We ran r2SCAN+U on CaMg14CrO16 [Pmmm] and found that its gap slope with pressure is 5.5 meV/GPa, its theoretical gap slope with log volume is -0.88 eV, its log moment slope with log volume is 0.04 and its hydrostatic bulk modulus is 160 GPa.